First-principles data

We ran DFT (r2SCAN) on KC8 (potassium graphitide) [Fddd] and found that its Im ε_inter at ħω = 0.5 eV is 15, its Im ε_inter at ħω = 0.75 eV is 3.5, its Im ε_inter at ħω = 1 eV is 1.5, its Im ε_inter at ħω = 1.25 eV is 0.85, its Im ε_inter at ħω = 1.5 eV is 0.45 and its Im ε_inter at ħω = 2 eV is 0.24.

We ran DFT (r2SCAN) on Fr4Pa3O10 [I4/mmm] and found that its Im ε_inter at ħω = 3 eV is 0.00 and its Im ε_inter at ħω = 5 eV is 2.4.

When ordered Zr0.5Ti0.5Co [Cmcm] is calculated with DFT (r2SCAN), the Im ε_inter at ħω = 0.5 eV is 36, the Im ε_inter at ħω = 0.75 eV is 22, the Im ε_inter at ħω = 1 eV is 17, the Im ε_inter at ħω = 1.25 eV is 13, the Im ε_inter at ħω = 1.5 eV is 16 and the Im ε_inter at ħω = 2 eV is 19.

When La2PdCu3Sn4 [P-4m2] is calculated with DFT (r2SCAN), the Im ε_inter at ħω = 3 eV is 11 and the Im ε_inter at ħω = 5 eV is 8.0.

We ran DFT (r2SCAN) on HfZrBi [P4/nmm] and found that its Im ε_inter at ħω = 0.5 eV is 46, its Im ε_inter at ħω = 0.75 eV is 29, its Im ε_inter at ħω = 1 eV is 27, its Im ε_inter at ħω = 1.25 eV is 20, its Im ε_inter at ħω = 1.5 eV is 18 and its Im ε_inter at ħω = 2 eV is 20.

We ran DFT (r2SCAN) on Ti2CrNiIr2Al2 [P-4m2] and found that its Im ε_inter at ħω = 0.5 eV is 33, its Im ε_inter at ħω = 0.75 eV is 28, its Im ε_inter at ħω = 1 eV is 17, its Im ε_inter at ħω = 1.25 eV is 16, its Im ε_inter at ħω = 1.5 eV is 18 and its Im ε_inter at ħω = 2 eV is 23.

When Ni4Cu3Zn2 [C2/m] is calculated with DFT (r2SCAN), the Im ε_inter at ħω = 3 eV is 12 and the Im ε_inter at ħω = 5 eV is 8.5.

When Ba4AuZn3 [Pmm2] is calculated with DFT (r2SCAN), the Im ε_inter at ħω = 3 eV is 4.3 and the Im ε_inter at ħω = 5 eV is 3.9.

When Sr6CaSn3N2 [Cmmm] is calculated with DFT (r2SCAN), the Im ε_inter at ħω = 0.5 eV is 5.9, the Im ε_inter at ħω = 0.75 eV is 4.9, the Im ε_inter at ħω = 1 eV is 5.3, the Im ε_inter at ħω = 1.25 eV is 8.8, the Im ε_inter at ħω = 1.5 eV is 16 and the Im ε_inter at ħω = 2 eV is 11.

When Ag5Se2F [Cm] is calculated with DFT (r2SCAN), the Im ε_inter at ħω = 0.5 eV is 5.2, the Im ε_inter at ħω = 0.75 eV is 5.6, the Im ε_inter at ħω = 1 eV is 11, the Im ε_inter at ħω = 1.25 eV is 9.9, the Im ε_inter at ħω = 1.5 eV is 8.4 and the Im ε_inter at ħω = 2 eV is 8.7.

When Ce2CoRu [Pmmn] is calculated with DFT (r2SCAN), the Im ε_inter at ħω = 3 eV is 17 and the Im ε_inter at ħω = 5 eV is 9.0.

We ran DFT (r2SCAN) on La2Pd3InSn4 [P-4m2] and found that its Im ε_inter at ħω = 0.5 eV is 53, its Im ε_inter at ħω = 0.75 eV is 24, its Im ε_inter at ħω = 1 eV is 19, its Im ε_inter at ħω = 1.25 eV is 18, its Im ε_inter at ħω = 1.5 eV is 18 and its Im ε_inter at ħω = 2 eV is 21.

We ran DFT (r2SCAN) on Sr2Zn4AlSi3 [P-4m2] and found that its Im ε_inter at ħω = 3 eV is 22 and its Im ε_inter at ħω = 5 eV is 6.7.

When Hf2NbZn [P4/mmm] is calculated with DFT (r2SCAN), the Im ε_inter at ħω = 0.5 eV is 60, the Im ε_inter at ħω = 0.75 eV is 51, the Im ε_inter at ħω = 1 eV is 44, the Im ε_inter at ħω = 1.25 eV is 38, the Im ε_inter at ħω = 1.5 eV is 31 and the Im ε_inter at ħω = 2 eV is 21.

We ran DFT (r2SCAN) on LaRhZnIn3 [Pmma] and found that its Im ε_inter at ħω = 3 eV is 14 and its Im ε_inter at ħω = 5 eV is 7.2.

We ran DFT (r2SCAN) on Hf4C2BiAs [P-6m2] and found that its Im ε_inter at ħω = 0.5 eV is 50, its Im ε_inter at ħω = 0.75 eV is 37, its Im ε_inter at ħω = 1 eV is 42, its Im ε_inter at ħω = 1.25 eV is 32, its Im ε_inter at ħω = 1.5 eV is 23 and its Im ε_inter at ħω = 2 eV is 17.